First-principles data

With DFT-PBEsol, we obtain for L12 TiNi₃ (space group Pm3̄m, No. 221) a ΔH_mix from the Fm3̄m end members Ti and Ni of -511.1 meV atom⁻¹.